r2SCAN meta-GGA predicts that FePt8Ga2 [C2/m] has a Ga 4p orbital occupancy per atom of 2.2 and a centroid of the occupied Ga 4p PDOS (E_F = 0) of -4.89 eV.
r2SCAN meta-GGA gives Sr3Ir4Si4 [I-43m] a D(E_F) of 0.49 per eV per atom.
r2SCAN meta-GGA predicts that Ca2Ni15Cu2 [R-3m] has an average Ca Bader charge of 1.37 e, an average Ni Bader charge of -0.19 e and an average Cu Bader charge of 0.05 e.
r2SCAN meta-GGA predicts that Y8InAl2 [Immm] has an unscreened plasma frequency of 1.32 eV, a r.m.s. Fermi speed of 1.57 ×10⁵ m/s, a resistivity–mean free path product (ρλ) of 50.3 ×10⁻¹⁶ Ω m², a smallest intraband plasma frequency of 0.78 eV, a maximum plasma energy ħω_p of 1.68 eV and a ρλ product along the best axis of 36.4 ×10⁻¹⁶ Ω m².